Simulation summary

PBEsol ΔSCF on r2SCAN+rVV10 geometries gives a surface Rh atom (bonded to 9 Rh, and to O of the adsorbate; 0.1 Å above the adsorbate-free surface's top heavy atom; one of 3 alike) beside the adsorbed product of the step OMe* → O* + CH3* (earlier: OMe is adsorbed alone) on adsorbate-free Rh (111) facet (1.01 nm⁻² coverage) (remark: the product may have lower forms) an EB(Rh 3d5/2) (EF = 0, calibrated to one experimental line) of 307.08 eV and a Rh 3d5/2 chemical shift referenced to the substrate's own Rh 3d5/2 line of -0.14 eV.